First-principles data

Compound, Space group, System, Theory, Remark, Result, experimental value
MgZnPb2Br8, C2/m, -4.5% uniaxial strain along [010], optB88-vdW, -, atomic volume 29.3 Å^3/atom, -
tantalum palladium silicide (TaPd₃Si₂), No. 123, -, r²SCAN+D3(BJ)-ATM, -, mean density of states in a window of roughly ±0.4 eV centred on EF 0.579 states/eV per atom, -
Ni₂Li intermetallic, No. 164, -, hybrid DFT (HSE06), -, atomic volume 11.5 Å^3/atom, -
sodium mercury fluoride (Na₃HgF₆), No. 146, at 16 GPa, r²SCAN+D3(BJ)-ATM, -, atomic volume 11.0 Å^3/atom, -
wurtzite cadmium selenide, No. 186, +3.38% shear strain between [1-100] and [0001], DFT-PBEsol, -, lowest ω_opt(Γ) (< 0 if imaginary) 32.96 cm-1; basal-plane (⊥ c) lattice thermal conductivity at T = 300 K 6.906 W/(m·K); c-axis component of the lattice thermal conductivity tensor at 300 K 7.349 W/(m·K), "unstrained CdSe (hexagonal, point group 6mm, P63mc): thermal conductivity = 6.2 W/(m K) (single crystal, in the basal plane, 293 K), thermal conductivity = 6.9 W/(m K) (single crystal, along c, 293 K)"
TiNbNi intermetallic, No. 107, -, DFT-PBEsol, -, B0 177 GPa, -
CrCu₃ intermetallic, No. 225, -, MS-PBEl, not the ground state, formation enthalpy 0.20 eV per atom, -
MoSnS₂Se₂, No. 187, -, DFT (LDA), -, calculated Eg 0.00 eV, -
WMoRu intermetallic, No. 129, on the lattice of NbMoRu, r²SCAN+SOC, -, mean density of states in a window of roughly ±0.2 eV centred on EF 0.676 states/eV per atom, -
Zn4SeSPo2, I-4, "+3% uniaxial strain along [110], other dimensions held", hybrid DFT (HSE06), -, calculated Eg 1.09 eV, -
cadmium tin sulfide (CdSnS₂), No. 12, -1.2% biaxial strain in the (001) plane, CHGNet 0.3.0 (machine-learned potential), -, atomic volume 22.8 Å^3/atom, -
Al₂BiAsTe₄, No. 10, -, PET-OMat-S (machine-learned potential), -, atomic volume 28.0 Å^3/atom, -
strontium calcium sulfide (Sr₂CaS₃), No. 164, -, DFT-PBEsol, -, G_Hill 36.33 GPa; aggregate Young's modulus Y (VRH) 89.51 GPa; elastic stiffness coefficient c11 100.7 GPa; elastic stiffness coefficient c12 28.94 GPa; elastic stiffness coefficient c13 36.94 GPa, -
SnSi2Ge3, Imm2, -, PET-OMAD-S (machine-learned potential), -, lowest ω_opt(Γ) (< 0 if imaginary) 60.71 cm-1; lattice thermal conductivity (κxx + κyy + κzz)/3 at 300 K 20.20 W/(m·K); average κL at 300 K (isotopically pure) 22.65 W/(m·K), -
Y₃Pt₂Ga intermetallic, No. 123, -, DFT (r2SCAN), -, lowest ω_opt(Γ) (< 0 if imaginary) 46.36 cm-1, -
Cs₃F₂Cl, No. 164, -, DFT (r2SCAN), -, electron band mass 0.43 m_e, -
Ti₂SSeTe₂, No. 156, -, r²SCAN+rVV10, -, atomic volume 24.4 Å^3/atom, -
BiSb₃SeTe₅, No. 160, -, r²SCAN+D3(BJ)-ATM, -, formation enthalpy -0.20 eV per atom, -
ordered LaSe₀.₅S₁.₅, No. 44, -, DFT (LDA), doubtful: it includes the strain energy of another functional's geometry, formation energy referenced to the Immm phases of LaSe₂ and LaS₂ -17.91 meV atom⁻¹, -
CaAlGaSe4, Ama2, -, hybrid DFT (HSE06), -, calculated Eg 3.28 eV, -
Mg₄Bi₂AsPO₁₂, No. 38, at 1.5 GPa, DFT-PBEsol, -, atomic volume 12.5 Å^3/atom, -
lanthanum indium fluoride (LaInF₄), No. 15, -, DFT (r2SCAN), -, formation enthalpy -3.46 eV per atom, -
HfTaW₂Mo₄ intermetallic, No. 123, -, PET-MAD-S 1.6 (machine-learned potential), -, G_Hill 91.71 GPa; aggregate Young's modulus Y (VRH) 237.6 GPa; elastic stiffness coefficient c11 313.1 GPa; elastic stiffness coefficient c12 145.8 GPa; elastic stiffness coefficient c13 122.8 GPa; elastic stiffness coefficient c33 331.1 GPa, -
SbNO, No. 9, -, evGW0@r²SCAN, -, calculated Eg 3.20 eV, -